Simulation summary

With r²SCAN, we obtain for Pt5Sn2 (P4/mmm, No. 123) a volume of 17.6 Å³ per atom.

Calculations on Co5ZnGeSi (Pmmn, No. 59) with r²SCAN yield a net moment of 0.74 μB per atom.

Calculations on Tb6IrI10 (P-1, No. 2) with r²SCAN+rVV10 (remark: 4f moments left out; the magnetic order is undecided) yield a net moment of 0.06 μB per atom.

With MS2, we obtain for Pd6SiAs (Pmc2_1, No. 26) a density of 10.44 g/cm³ and a states at Fermi level of 0.40 per eV per atom.

Calculations on a (211) slab of MgMo2Si2 (P4/mbm, No. 127) (slab: large) with r²SCAN yield an adsorption energy of C by r2SCAN of 1.09 eV, an adsorption energy of O by r2SCAN of -1.73 eV and an adsorption energy of C less that of O by r2SCAN of 2.81 eV.

Calculations on Lu2MgO4 (Fd-3m, No. 227) with r²SCAN+U, scaled to measurement yield an energy of Mn²⁺'s emission from r2SCAN+U of 2.66 eV.

With r²SCAN+rVV10, we obtain for RbNaSr2Ru6As6 (P4mm) a net moment of 0.00 μB per atom.

Calculations on KSc5As4Te2 (P-3m1) with r²SCAN yield a density of 4.74 g/cm³, an energy above competing phases of 40 meV/atom, a cohesive energy of 4.60 eV/atom and a states at Fermi level of 0.13 per eV per atom.

With r²SCAN, we obtain for the H interstitial in ScTaN2 (P6_3/mmc, No. 194) a binding energy of one added H atom of -1.53 eV and a volume that one added H atom takes up of 2.8 Å³.

With r²SCAN, we obtain for BiNbO4 (Cc, No. 9) a shear modulus of 45 GPa and a Young's modulus of 118 GPa.

Calculations on Mg16Cd7Sb2Te23 (P1) with HSEsol yield a volume of 33.7 Å³ per atom.

Calculations on the (20-1) surface of K2Cr4O13 (P21/c) (no spin) with r²SCAN yield a surface energy of 0.16 J/m².

With r²SCAN+rVV10, we obtain for K12Hg2AsTe5 (R-3m) a volume of 41.6 Å³ per atom.

Calculations on interstitial H in Mg2ZnO3 (P4/mmm) with the study of a defect (r²SCAN, against HSE06's band edges) yield a defect's formation energy in mid-gap, under the growth that favours it of 1.94 eV.

With r²SCAN, we obtain for a neutral Mn vacancy in MnAl2Ge (Cmcm) a change of the net moment by a vacancy of 1.78 μB.

Calculations on ScSbSi2S6 (R3, No. 146) with r²SCAN+rVV10 yield a net moment of 0.00 μB per atom.

Calculations on W6MoReSi16 (Pmma, No. 51) with r²SCAN yield a volume of 13.3 Å³ per atom.

Calculations on a (023) slab of pseudobrookite-type MgTi2O5 with PBEsol yield a surface energy of 0.79 J/m².

With r²SCAN, we obtain for Cs8Co3MnW2Re2N14 (P1, No. 1) an energy of formation of -0.41 eV per atom.

With r²SCAN, we obtain for Sc6Ti3C8 (P-31m, No. 162) a net moment of 0.00 μB per atom.

With r²SCAN, we obtain for Ba2CuNb3O10 (P4/mmm) a net moment of 0.00 μB per atom.

With HSE06, we obtain for In4SnSe2S6 (Pmma, No. 51) a calculated band gap of 1.57 eV.

Calculations on α-Fe2O3 (R-3c) with r²SCAN+U yield a net moment of 0.00 μB per atom. When it is measured, the saturation moment per atom is 0.002 μB (α (hematite), in a saturating field, along perpendicular to [111], weak ferromagnetic moment of canted antiferromagnet).

Calculations on the H interstitial in KRh6As4 (P-6m2, No. 187) with LDA yield a binding energy of one added H atom of -0.32 eV, a volume that one added H atom takes up of 3.0 Å³ and a change of the cell's net moment with one H atom added of 0.00 μB.